Q: What does mBEEF give for infinite-layer NiYO₂ (remark: doubtful)?
A: The mean atomic volume is 11.7 Å³ per atom.

Q: What does MACE-MPA-0 (machine-learned potential) give for NiFeNb (Pma2, #28)?
A: The mean atomic volume is 13.2 Å³ per atom.

Task: estimate the PET-MAD-S 1.6 (machine-learned potential) result for Zr₈SiC₃ (R3̄m, #166).
Answer: mean atomic volume 19.1 Å³ per atom

Q: What does Stillinger-Weber (force field) give for ordered Cd₀.₂₅Hg₀.₂₅Zn₀.₅S (I4̄2m, #121) (-1% axial strain in the [001] direction)?
A: The mean atomic volume is 22.2 Å³ per atom.